Calculated properties

Calculations on AlGaO2 [Imm2] with r2SCAN+D3(BJ)-ATM (remark: doubtful: the cell and its end members may not have kept one structure) yield a formation energy referenced to the Immm phases of GaO and AlO of -56.83 meV/atom.